crystal; system; method; mean length of the stretching bonds [Å]; Cartesian force constant between the bond's two atoms (along the bond) [eV/Å²]; share of the named motion in the band [%]
α-cristobalite SiO2(101) with a single-silanol density of 4.9 nm⁻²; "band of the Si-O stretch of O bonded to Ga and Si (mixed with the Ga-O stretch of O bonded to Ga and Si; one mode per cell) at the reacting site before the step Ga-O-H* + HfCl4 → Ga-O-HfCl3* + HCl (earlier: GaMe3 binds at O-H and loses Me as CH4, then H2O replaces the grafted group's Me with OH, releasing CH4 (twice)), cell area 1.6 nm²"; r²SCAN+rVV10; 1.596; 30.8; 68